Simulation summary

According to r2SCAN, TaB₂ (I4₁/amd, no. 141) has an imaginary part of the interband dielectric function at 3 eV of 5.5 and an imaginary part of the interband dielectric function at 5 eV of 9.5. According to HSE06, TcCs₂Br₂Cl₄ (C2/m, no. 12) has a calculated band-gap energy of 3.13 eV. At the r2SCAN+U level, YFeTeO6 (P-31c) shows a hydrostatic pressure coefficient of the energy gap of 3.1 meV/GPa, a calculated slope of Eg versus the natural logarithm of volume of -0.47 eV, a calculated volume deformation potential of the minimum direct band gap of -0.47 eV, a logarithmic volume derivative of the magnetic moment of 0.02 and a bulk modulus (K) of 152 GPa. At the r2SCAN+rVV10 level, NbOI₂Br (C2, no. 5) shows a hydrostatic pressure coefficient of the energy gap of -33.2 meV/GPa, a calculated slope of Eg versus the natural logarithm of volume of 0.50 eV, a calculated volume deformation potential of the minimum direct band gap of 0.87 eV and a bulk modulus (K) of 14.9 GPa. At the r2SCAN level, Ni4Pt7 (P-1) shows a Ni 3d orbital occupancy per atom of 8.7, a nickel 3d band centre (filled states only, Fermi level at zero) of -2.22 eV, a Pt 5d orbital occupancy per atom of 9.0 and a platinum 5d band centre (filled states only, Fermi level at zero) of -3.67 eV. According to r2SCAN, Zr₂CoS₄ (Cm, no. 8) has an elastic constant C46 of -13.2 GPa. According to r2SCAN, RhNiCoCr (Pmmm, no. 47) has a logarithmic volume derivative of the magnetic moment of 1.24 and a bulk modulus (K) of 182 GPa. According to r2SCAN, AuCuSi (F4̄3m, no. 216) has a density of states at the Fermi level with spin-orbit coupling of 0.35 per eV per atom. At the r2SCAN level, SnPtNb₆ (Pm3̄, no. 200) shows an imaginary part of the interband dielectric function at 3 eV of 18 and an imaginary part of the interband dielectric function at 5 eV of 9.3. According to r2SCAN+rVV10, Sn₂InCuSe₅ (Cmc2₁, no. 36) has a bare plasma frequency ωpl of 1.76 eV, a Fermi velocity vF (rms) of 2.79 ×10⁵ m/s, a resistivity–mean free path product (ρλ) of 51.7 ×10⁻¹⁶ Ω m², a smallest principal plasma frequency of 0.48 eV, an ωp,max of 2.89 eV and a resistivity scaling figure of merit ρλ for the best axis of 20.5 ×10⁻¹⁶ Ω m². According to r2SCAN+U, Mn₃SrO₆ (Cc, no. 9) has an average Bader volume per Sr atom of 17.8 Å^3, an average Bader volume per Mn atom of 8.2 Å^3 and an average Bader volume per O atom of 13.3 Å^3. According to r2SCAN, Ga₂Pd₈Te (C2/m, no. 12) has a Pd-4d N(EF) per eV per Pd atom of 0.33, a Ga-4s N(EF) per eV per Ga atom of 0.071, a Ga-4p N(EF) per eV per Ga atom of 0.38, a Te-5s N(EF) per eV per Te atom of 0.092 and a Te-5p N(EF) per eV per Te atom of 0.54. According to r2SCAN, the 193Ir Mössbauer spectrum of Sc3Ir2In (P4/mmm) has an Ir Mössbauer shift δ (w.r.t. Ir metal) of 1.39 mm/s. At the r2SCAN level, BaPd2Si (Pnma) shows a small-sphere absorption in water over the 400–700 nm range of 22 μm²/μm³ and a small-sphere absorption in water over the 700–1350 nm range of 5.9 μm²/μm³. At the r2SCAN+rVV10 shifted to the HSE06 gap level, C₁₀H₂₂Cl₂N₂O₄ (P1̄, no. 2) shows a n(0) of 1.57, a high-frequency dielectric constant ε∞ of 2.47, a n at 589 nm of 1.59, a static electronic birefringence of 0.140, a Δn(589 nm) of 0.148 and an Abbe coefficient of 62. At the r2SCAN level, LaNiPd2Ga4 (R-3m) shows an imaginary part of the interband dielectric function at 3 eV of 11 and an imaginary part of the interband dielectric function at 5 eV of 6.8.